rock-salt SrS [Fm-3m], neutral H interstitial, 32-atom cell, S-rich; HSE06 (remark: doubtful: it includes the strain energy of another functional's geometry); ΔE$_{f}$: 2.12 eV
Zn$_{2}$CdMg$_{3}$O$_{6}$ [C222], neutral Vac$_{\mathrm{Zn}}$, 48-atom supercell, referenced to the pure elements; optB88-vdW (remark: doubtful: it includes the strain energy of another functional's geometry); ΔE$_{f}$: 6.23 eV
NiPt$_{5}$Fe$_{6}$ [Immm], neutral Vac$_{\mathrm{Fe}}$ (next to 4 Fe, 2 Ni and 6 Pt), 36-atom supercell, referenced to the pure elements; PBEsol; ΔE$_{f}$: 1.85 eV
WTaSe$_{4}$ [Pmma], neutral Vac$_{\mathrm{Se}}$ (next to 2 Ta and 1 W), 24-atom supercell, referenced to the pure elements; optB88-vdW (remark: doubtful: it includes the strain energy of another functional's geometry); ΔE$_{f}$: 2.58 eV
RbYTl2Cl6 [R3], neutral Tl vacancy (site 2 of 2), 30-atom cell, from the pure elements; PBEsol; ΔE$_{f}$: 2.49 eV
Pt$_{2}$Se$_{3}$Te [P2/m], neutral Vac$_{\mathrm{Te}}$, 24-atom supercell, referenced to the pure elements; optB88-vdW; ΔE$_{f}$: 1.82 eV
In$_{2}$ZnSe$_{4}$ [P$\bar{4}$2m], neutral Vac$_{\mathrm{Zn}}$, 28-atom supercell, referenced to the pure elements; r2SCAN; ΔE$_{f}$: 3.35 eV
Pt5PdZn2 [Pbam], neutral Zn-on-Pt antisite (site 3 of 3), 32-atom cell, from the pure elements; r2SCAN; ΔE$_{f}$: -0.74 eV
Fe6CoPtNi4 [Cm], neutral Pt-on-Ni antisite (site 3 of 4), 36-atom cell, from the pure elements; r2SCAN; ΔE$_{f}$: -0.52 eV
MoNbTa$_{2}$S$_{8}$ [Pmm2], neutral Vac$_{\mathrm{S}}$ (next to 2 Nb and 1 Ta), 24-atom supercell, referenced to the pure elements; r²SCAN+D3(BJ); ΔE$_{f}$: 2.76 eV
Zn$_{3}$MgO$_{4}$ [P2$_{1}$/m], neutral Vac$_{\mathrm{Zn}}$ (site 1 of 3), 32-atom supercell, referenced to the pure elements; PBEsol+D3(BJ) (remark: doubtful: it includes the strain energy of another functional's geometry); ΔE$_{f}$: 4.69 eV
Ag4CuIn [P4/mmm], neutral Ag vacancy (12-fold site), 24-atom cell, from the pure elements; HSE06 (remark: doubtful: it includes the strain energy of another functional's geometry); ΔE$_{f}$: 0.50 eV
Ni$_{2}$ZnSe$_{4}$ [I4$_{1}$/amd], neutral Vac$_{\mathrm{Zn}}$, 28-atom supercell, referenced to the pure elements; PET-OMat-S (machine-learned potential); ΔE$_{f}$: 0.87 eV
RuPbTeO$_{6}$ [P312], neutral Li$_{\mathrm{i}}$, 27-atom supercell, referenced to the pure elements; BEEF-vdW (remark: doubtful: it includes the strain energy of another functional's geometry); ΔE$_{f}$: -2.21 eV
Co$_{5}$B$_{2}$Si [Fmmm], neutral Vac$_{\mathrm{B}}$, 32-atom supercell, referenced to the pure elements; r2SCAN; ΔE$_{f}$: 1.26 eV
Pd$_{3}$Hf [Pm$\bar{3}$m], neutral Pd$_{\mathrm{Hf}}$, hafnium-rich, 32 atoms/cell; rev-vdW-DF2 (remark: doubtful: it includes the strain energy of another functional's geometry); ΔE$_{f}$: 3.92 eV
CoRuSc$_{4}$ [I422], neutral Sc$_{\mathrm{Co}}$, 24-atom supercell, referenced to the pure elements; BEEF-vdW (remark: doubtful: it includes the strain energy of another functional's geometry); ΔE$_{f}$: 1.96 eV
PtSn$_{2}$TiS$_{8}$ [P2/m], neutral Vac$_{\mathrm{S}}$ (next to 2 Sn and 1 Ti), 24-atom supercell, referenced to the pure elements; r²SCAN+D3(BJ); ΔE$_{f}$: 1.78 eV
InGa3P2Sb2 [P-4m2], neutral P vacancy, 32-atom cell, from the pure elements; PBEsol; ΔE$_{f}$: 2.41 eV
Al$_{8}$CuAgW$_{2}$ [P312], neutral Vac$_{\mathrm{Al}}$ (next to 1 Ag, 8 Al, 1 Cu and 2 W), 36-atom supercell, referenced to the pure elements; r2SCAN; ΔE$_{f}$: 1.91 eV
PdPt$_{5}$Se$_{12}$ [C2/m], neutral Pt$_{\mathrm{i}}$, 36-atom supercell, referenced to the pure elements; HSE06+D3(BJ) (remark: doubtful: it includes the strain energy of another functional's geometry); ΔE$_{f}$: 1.70 eV
V$_{5}$O$_{12}$ [P1], neutral Va$_{\mathrm{O}}$ (site 8 of 12), oxygen-rich, 34 atoms/cell; r²SCAN+rVV10 (remark: doubtful: it includes the strain energy of another functional's geometry); ΔE$_{f}$: 2.95 eV
Ga2Al2NP3 [P1], neutral Ga vacancy (next to 1 N), 32-atom cell, from the pure elements; vdW-DF-C09 (remark: doubtful: it includes the strain energy of another functional's geometry); ΔE$_{f}$: 2.78 eV
Sc$_{4}$Y$_{2}$O$_{9}$ [Cm], neutral O$_{\mathrm{i}}$, 30-atom supercell, referenced to the pure elements; LDA (remark: doubtful: it includes the strain energy of another functional's geometry); ΔE$_{f}$: 0.33 eV